Computed values

| Formula | Space group | System | Theory | Result |
|---|---|---|---|---|
| IrIn2 | C2/m | +4.5% biaxial strain in the (001) plane | HISS | volume 20 Å³/atom |
| orthorhombic ScGa2N3 | Imm2, No. 44 | - | DFT-r2SCAN | mean electron effective mass 0.30 m_e |